{"compound": "the aqueous cleavage of the Si-H bond of Si-H at a corner of a ten-atom cage cut from silicon and capped with H, as on a (111) face (a cluster model of silicon) by water (helped by NH3)", "system": "3 further explicit waters, etchant at 1 mol/L, associative path", "method": "r2SCAN-D4/SMD//B3LYP-D4", "remark": "this method missed its lab check; in ωB97M-V/SMD it lies below a neighboring minimum, so is no barrier from that side", "Gibbs free energy of TS3 (H transfer) relative to the separated reactants at 25 °C [kJ/mol]": 75.3}
{"compound": "the aqueous cleavage of the Si-O bond of SiF3-OSiH3 (a cluster model of SiO2) by F⁻", "system": "4 further explicit waters, etchant at 1 mol/L, associative path", "method": "ωB97M-V/SMD//B3LYP-D4", "remark": "this method missed its lab check; in ωB97M-V/SMD it lies below a neighboring minimum, so is no barrier from that side", "free energy of the third transition state (2 hydrogen transfers) relative to the isolated reactants at 25 °C [kJ/mol]": -1.9, "ΔG(isolated reactants → H-transfer TS4) at 25 °C [kJ/mol]": -7.6}
{"compound": "aqueous cleavage of the Si-O bond of Si(OH)2-O in the ring Si(OH)2O(SiH2O)4 (a cluster model of SiO2) by two HF", "system": "3 further explicit waters, etchant at 1 mol/L, its parts already together, associative path", "method": "ωB97M-V/C-PCM//B3LYP-D4", "remark": "this method missed its lab check; in ωB97M-V/SMD it lies below a neighboring minimum, so is no barrier from that side; a structure keeps a stray imaginary mode", "Gibbs free energy of TS3 (Si-O bond cleavage) relative to the separated reactants at 25 °C [kJ/mol]": 38.9}
{"compound": "the aqueous oxidation of the Ge-Ge bond of Ge(OH)2F-GeH3 (a cluster model of germanium) by peracetic acid", "system": "3 further explicit waters, etchant at 1 mol/L, multistep oxidation", "method": "ωB97M-V/SMD//B3LYP-D4", "remark": "this method missed its lab check; probably too high, as this functional overestimates saddles with a long O-O bond", "Gibbs energy of the third transition state relative to the separated reactants (Ge-O forms, Ge-Ge breaks and O-O breaks, 25 °C) [kJ/mol]": 108.5}